First-principles data

PET-OMAD-S (machine-learned potential) predicts that HfNb4 (R-3m, #166) has an incompressibility of 132 GPa.
PBEsol gives Al4Ni2ScY (Amm2, #38) an incompressibility of 105 GPa.
PET-OMat-S+D3(BJ) (machine-learned potential) predicts that InN4ScY2 (C2/m, #12) has an incompressibility of 168 GPa.
SevenNet-l3i5 (machine-learned potential) gives Mo4NbW (Cmmm, #65) an incompressibility of 257 GPa.
PBEsol predicts that I5InK4 (I4/m, #87) has an incompressibility of 13 GPa.
HSE06 gives Br6NiRa (R-3m, #166) an incompressibility of 13 GPa.
r2SCAN gives HgSiF6 (R-3) an incompressibility of 32 GPa.
EAM (force field) gives AgAlMg (Cmcm, #63) an incompressibility of 62 GPa.
PBEsol gives AgCs2F6Pb (Fm-3m, #225) an incompressibility of 53 GPa.
SevenNet-0 (machine-learned potential) gives PdCu2Sn4 (R-3m) an incompressibility of 71 GPa.
LDA gives Ag2KO4Rb (Amm2, #38) an incompressibility of 40 GPa.
PET-OMAD-S (machine-learned potential) predicts that CdCu4Sc (F-43m, #216) has an incompressibility of 118 GPa.